| formula | symmetry | theory | result |
|---|---|---|---|
| BaGe2Ru | P21/m, monoclinic | DFT-r2SCAN | quadrupole coupling size (Ru) 18.7 MHz; highest NQR line (Ru) 5.32 MHz |
| La2O5SrZn | I4/mcm, tetragonal | DFT-r2SCAN | mean Bader charge (Sr) 1.63 e; mean Bader charge (La) 2.06 e; mean Bader charge (Zn) 1.20 e; mean Bader charge (O) -1.39 e |